First-principles data

When tantalum molybdenum boride (TaMo2B6) (space group P6/mmm, No. 191) is calculated with PET-OMAD-S (machine-learned potential), the enthalpy of formation is -0.46 eV atom⁻¹.